Calculated properties

Task: estimate the LAK result for W3P [I-42m].
Answer: density of states N(E) averaged over approximately E_F ± 0.4 eV 0.557 states/eV per atom